First-principles data

At the r2SCAN on HSE06 geometries level, Cd on Ga's site next to Sn on Ga's site in wurtzite GaN in P63mc (charge +1, spin 1/2, about Cs symmetry, nucleus: Ga with 4 N at 1.93 to 1.95 Å, 1.95 Å from the atom with the most spin) (remark: the isotropic part lacks core polarization; in a test radical the isotropic part was over 25% off the all-electron value) shows an isotropic ⁶⁹Ga hyperfine coupling a of -74.7 MHz and an axial ⁶⁹Ga hyperfine coupling b (A∥ = a + 2b) of 1.78 MHz.